Simulation summary

pyrite-type RuS2 (Pa-3), neutral S vacancy, 24-atom cell, Ru-rich by DFT (r2SCAN) -> energy of formation 2.6 eV
BaZnAsF (P4/nmm), point defect V_As^×, relative to the pure elements, supercell of 32 atoms by DFT (PBE) (remark: doubtful: it includes the strain energy of another functional's geometry) -> energy of formation 3.0 eV